According to sX-LDA, a thin (110)-oriented layer of Ga₂NP (thickness: approx. 9 Å, indexing: ordered cell, substitution: Sb for outermost P) has an ionization potential (IP) of 5.72 eV. At the HSE06 level, the (010) surface of Mo2AsS2 [P21/m] (7.9 Å film) shows a workfunction of 4.45 eV. According to HSEsol, the (10-10) surface of rhombohedral Ni3Se2 [R32] (6.9 Å film) has a calculated bandgap energy of 0.00 eV. At the rev-vdW-DF2 level, ZrSnS2Se2 [Cm] shows a D(E) averaged from about 0.2 eV below to about 0.2 eV above EF of 0.238 states/eV per atom. At the PET-OMat-S (machine-learned potential) level, the Sr₂AuSb(110) surface [Fm-3m, No. 225] (11.0 Å thick film) shows a surface energy of 0.47 J/m2. At the SOGGA level, BaVNiAs₂ [I-4m2, No. 119] shows a magnetic moment of 0.21 μ_B/atom. According to PBEsol, Zr substituting for In in InBi [P4/nmm] (1 in 16) has a D(E) averaged from about 0.4 eV below to about 0.4 eV above EF of 0.464 states/eV per atom. According to SevenNet-l3i5 (machine-learned potential), KAgO₂ [P2/m, No. 10] has a mean atomic volume of 17.1 Å³ per atom.